Q: What does RPBE give for a single Cu adatom on Pt(111) under 1.5% of biaxial compression (remark: not checked against measurements)?
A: The hopping diffusion barrier in the easiest direction is 0.154 eV.

Task: estimate the r2SCAN+rVV10 result for a single Co adatom on the Ru(0001) surface whose outermost layer is one-quarter Bi (remark: not checked against measurements; the adatom is metastable, as it's lower once it enters or rearranges the surface; the slab's magnetism may be an artefact; the clean slab's structure differs between functionals; the added element's arrangement is assumed).
Answer: hopping diffusion barrier in the easiest direction 0.806 eV and barrier for exchange with a surface atom 0.680 eV

Task: estimate the RPBE result for an isolated Ti adatom on Mg(0001) (remark: the same calculation in r2SCAN+rVV10 missed its lab check on barriers).
Answer: hopping diffusion barrier in the easiest direction 0.046 eV

Q: What does RPBE give for a single Al adatom on Ni(100) (remark: the same calculation in r2SCAN+rVV10 missed its lab check on barriers)?
A: The hopping diffusion barrier in the easiest direction is 0.618 eV and the barrier for exchange with a surface atom is 0.899 eV.

Q: What does r2SCAN+rVV10 give for an isolated N adatom on Os(0001) (remark: this method missed its lab check on barriers)?
A: The hopping diffusion barrier in the easiest direction is 1.039 eV.

Q: What does PBEsol give for a single V adatom on Au(100) (remark: the same calculation in r2SCAN+rVV10 missed its lab check on barriers)?
A: The hopping diffusion barrier in the easiest direction is 1.021 eV and the barrier for exchange with a surface atom is 0.219 eV.

Task: estimate the r2SCAN+rVV10 result for one adsorbed Fe atom on the bare (100) surface of TiC (remark: this method missed its lab check on barriers).
Answer: hopping diffusion barrier in the easiest direction 0.190 eV

Task: estimate the RPBE result for a single tin atom on the TiN(111) surface capped by a full NH monolayer at the lattice sites of the next nitrogen layer (remark: the same calculation in r2SCAN+rVV10 missed its lab check on barriers; an idealized termination).
Answer: hopping diffusion barrier in the easiest direction 0.478 eV

Task: estimate the RPBE result for an isolated titanium adatom on the (0001) surface of cobalt subjected to 3% tensile biaxial strain (remark: not checked against measurements).
Answer: hopping diffusion barrier in the easiest direction 0.203 eV

Task: estimate the r2SCAN+rVV10 result for Al adatom (single) on Al(111), top layer Al_3Ni in composition (remark: not checked against measurements; the search for paths was incomplete; a lower route may have been missed; a lower site may have been missed; the adatom is metastable, as it's lower once it enters or rearranges the surface; it may sink or react before it hops; the adatom is partly embedded, or the surface buckles under it; the clean slab's structure differs between functionals; the added element's arrangement is assumed).
Answer: hopping diffusion barrier in the easiest direction 0.799 eV

Q: What does HSE06//r2SCAN+rVV10 give for a single Sb adatom on monolayer 1T-ZrS2 (remark: the same calculation in r2SCAN+rVV10 missed its lab check on barriers; the program warned about an electronic state; may depend on the cell and k-mesh)?
A: The hopping diffusion barrier in the easiest direction is 0.404 eV.

Task: estimate the PBEsol result for an isolated Zn adatom on monolayer-H-covered diamond(111), one H bonded to each top C atom (remark: the same calculation in r2SCAN+rVV10 missed its lab check on barriers; a barrier under about 0.01 eV isn't resolved).
Answer: hopping diffusion barrier in the easiest direction 0.002 eV

Q: What does PBEsol give for a single Rh adatom on monolayer WS2 (remark: the same calculation in r2SCAN+rVV10 missed its lab check on barriers)?
A: The hopping diffusion barrier in the easiest direction is 0.924 eV.

Task: estimate the rev-vdW-DF2 result for a single Si adatom on bare RuAl(110) (remark: the same calculation in r2SCAN+rVV10 missed its lab check on barriers).
Answer: hopping diffusion barrier in the easiest direction 1.237 eV

Q: What does PBEsol give for an isolated B adatom on Rh(111) (remark: the same calculation in r2SCAN+rVV10 missed its lab check on barriers)?
A: The hopping diffusion barrier in the easiest direction is 0.509 eV.

Task: estimate the RPBE result for a single Re adatom on Ag(111) (remark: the same calculation in r2SCAN+rVV10 missed its lab check on barriers).
Answer: hopping diffusion barrier in the easiest direction 0.047 eV

Task: estimate the RPBE result for an isolated S adatom on Ta(110) (remark: the same calculation in r2SCAN+rVV10 missed its lab check on barriers).
Answer: hopping diffusion barrier in the easiest direction 0.630 eV

Task: estimate the PBEsol result for an isolated B adatom on Pd(100) (remark: the same calculation in r2SCAN+rVV10 missed its lab check on barriers; the saddle lies beneath the surface).
Answer: hopping diffusion barrier in the easiest direction 0.981 eV

Q: What does rev-vdW-DF2 give for a single Co adatom on bare wurtzite ZnO(10-10) (remark: the same calculation in r2SCAN+rVV10 missed its lab check on barriers; the search for paths was incomplete; a saddle lies slightly off the traced path; functionals disagree on its spin)?
A: The hopping diffusion barrier in the easiest direction is 0.475 eV and the hopping diffusion barrier in the second easiest direction is 1.656 eV.

Q: What does PBEsol give for an isolated Nb adatom on Ir(111) (remark: the same calculation in r2SCAN+rVV10 missed its lab check on barriers)?
A: The hopping diffusion barrier in the easiest direction is 0.514 eV.

Q: What does r2SCAN+rVV10 give for a single Au adatom on Mo(110) under 3% of biaxial compression (remark: not checked against measurements)?
A: The hopping diffusion barrier in the easiest direction is 0.240 eV.

Q: What does PBEsol give for one adsorbed Y atom on the bare (10-10) surface of GaN (remark: the same calculation in r2SCAN+rVV10 missed its lab check on barriers; the adatom is metastable, as it's lower once it enters or rearranges the surface)?
A: The hopping diffusion barrier in the easiest direction is 0.966 eV and the hopping diffusion barrier in the second easiest direction is 2.952 eV.

Q: What does RPBE give for a single Co adatom on Cu(100) with Zn in a quarter of its top layer (remark: not checked against measurements; the added element's arrangement is assumed)?
A: The hopping diffusion barrier in the easiest direction is 0.610 eV and the barrier for exchange with a surface atom is 0.606 eV.

Task: estimate the r2SCAN+rVV10 result for single Ag adatom, θ-TaN(0001) with full NH coverage in place of the next N (remark: this method missed its lab check on barriers; the program warned about an electronic state; the slab's magnetism may be an artefact; an idealized termination).
Answer: hopping diffusion barrier in the easiest direction 0.083 eV